{"compound": "monoclinic Zn2HgTe3", "space_group": "Cc", "method": "HSE06", "computed smallest direct band-gap energy Eg,dir [eV]": 1.44}
{"compound": "hexagonal In5Ac", "space_group": "P6/mmm", "method": "r²SCAN", "average volume per atom [A^3/atom]": 28}